Computed values

| Crystal | Space group | System | Theory | Remark | Surface energy [J/m2] |
|---|---|---|---|---|---|
| Ta11Ru intermetallic | Immm | (001) facet, thickness t = 20.6 Å | HISS | doubtful: it includes the strain energy of another functional's geometry | 2.94 |